Q: What does PBEsol on HSE06 geometries give for Si on C's site next to Ti on Si's site in 4H-SiC (P63mc) (4H polytype, charge -1, spin 1/2, on the quasi-cubic site of C and the quasi-cubic site of Si, about Cs symmetry, nucleus: Si with 4 C at 1.83 to 1.95 Å and 1 Ti at 2.64 Å, 2.64 Å from the atom with the most spin, mean of 2 alike) (remark: rough, as it's sensitive to the k-mesh; the isotropic part lacks core polarization)?
A: The ²⁹Si isotropic hyperfine coupling constant is -20.7 MHz and the anisotropic ²⁹Si hyperfine constant b (A∥ = a + 2b) is -0.44 MHz.

Task: estimate the PBEsol on HSE06 geometries result for a nearest-neighbor Au_Si–Se_Si pair in diamond cubic silicon (Fd-3m, no. 227) (charge 0, spin 1/2, about Cs symmetry, nucleus: Si with 4 Si at 2.35 to 2.36 Å, 5.82 Å from the atom with the most spin, mean of 2 alike) (remark: not a gapped ground state in this method; sensitive to the k-mesh; the isotropic part lacks core polarization).
Answer: ²⁹Si isotropic hyperfine coupling constant -7.92 MHz and anisotropic ²⁹Si hyperfine constant b (A∥ = a + 2b) -1.83 MHz